Calculated properties

Compound	System	Method	Remark	Result
gaseous Si(CF3)F	name: fluoro(trifluoromethyl)silicon	CCSD(T)//ωB97X-D3(BJ)	not checked against measurements	vertical ionization potential 10.44 eV; adiabatic ionization energy 9.86 eV; EA_v 1.18 eV; vertical detachment energy of the anion 1.55 eV
gaseous BCl3(NHMe2)	name: trichloro(dimethylamine)boron	PBE0-D3(BJ)//ωB97X-D3(BJ)	not checked against measurements	vertical ionization potential 9.87 eV; adiabatic ionization potential (cation consists of loosely bound fragments) 9.02 eV
gaseous GaCl3(OMe2)	name: trichloro(dimethyl ether)gallium	r²SCAN-D4//ωB97X-D3(BJ)	not checked against measurements	vertical ionization potential 10.24 eV; adiabatic ionization energy 9.95 eV; adiabatic electron affinity for forming the anion as weakly bound fragments 1.23 eV; E(neutral) − E(anion) at the optimised anion geometry (weakly bound fragments) 3.47 eV
gaseous Rh(allyl)	name: (allyl)rhodium	r²SCAN-D4//ωB97X-D3(BJ)	not checked against measurements	vertical ionization potential 6.97 eV; adiabatic ionization energy 6.93 eV; EA_v 0.33 eV
gaseous RuOCl4	name: tetrachlorooxoruthenium	r²SCAN-D4//ωB97X-D3(BJ)	not checked against measurements	vertical ionization potential 10.05 eV; ionization energy (adiabatic, cation rearranged) 10.31 eV; EA_v 3.51 eV; adiabatic electron affinity Eea 4.27 eV; vertical detachment energy of the anion 4.47 eV
gaseous GeClBr2	name: dibromochlorogermyl radical	r²SCAN-D4//ωB97X-D3(BJ)	not checked against measurements	vertical ionization potential 9.23 eV; adiabatic ionization energy 8.32 eV; EA_v 2.85 eV; adiabatic electron affinity Eea 3.71 eV; vertical detachment energy of the anion 4.20 eV
gaseous dioxane	name: 1,4-dioxane	B2GP-PLYP-D3(BJ)//ωB97X-D3(BJ)	-	vertical ionization potential 9.20 eV; adiabatic ionization energy 8.83 eV
gaseous Si(OMe)2	name: dimethoxosilicon	B2GP-PLYP-D3(BJ)//ωB97X-D3(BJ)	not checked against measurements	vertical ionization potential 9.09 eV; adiabatic ionization energy 8.43 eV
gaseous IrO(OH)	name: hydroxooxoiridium	ωB97M-V//ωB97X-D3(BJ)	not checked against measurements	vertical ionization potential 9.71 eV; adiabatic ionization energy 9.67 eV; EA_v 1.34 eV; adiabatic electron affinity Eea 1.96 eV
gaseous BCl2(AsH3)	name: (arsine)dichloroboron	PBE0-D3(BJ)//ωB97X-D3(BJ)	not checked against measurements	vertical ionization potential 6.64 eV; adiabatic ionization energy 6.09 eV; EA_v 0.21 eV; adiabatic electron affinity Eea 0.99 eV; vertical detachment energy of the anion 2.03 eV
gaseous NiF2	name: nickel difluoride	ωB97M-V//ωB97X-D3(BJ)	not checked against measurements	vertical ionization potential 12.50 eV; adiabatic ionization energy 12.28 eV; EA_v 2.09 eV; adiabatic electron affinity Eea 2.22 eV
gaseous ZrCl3(dmp)	name: trichloro(3-dimethylaminopropyl)zirconium	B2GP-PLYP-D3(BJ)//ωB97X-D3(BJ)	not checked against measurements	vertical ionization potential 9.08 eV; adiabatic ionization energy 7.88 eV; EA_v 0.24 eV; adiabatic electron affinity Eea 0.71 eV; vertical detachment energy of the anion 1.09 eV